Calculated properties

According to LAK on r²SCAN geometries, an O atom (bonded to 2 In and 2 Zn at 1.93 to 2.24 Å) in amorphous In-Ga-Zn-O (In:Ga:Zn = 5:1:6) (defect-free, quenched sample 5) (remark: such values missed their lab check; a learned potential made the glass) has an oxygen-17 quadrupolar coupling C_Q of 3.99 MHz.
At the G₀W₀@r²SCAN + r²SCAN relaxation energies level, Cd at the Al position (CdAl) in Al7BN8 [Cm, No. 8] (an ordered alloy, on the 4b site with 4 N neighbours at a mean 1.90 Å) (remark: the host's gap may be too narrow; not converged with the cell's size; not checked against measurements) shows a (-/0) thermodynamic transition level above the valence band edge of 1.19 eV.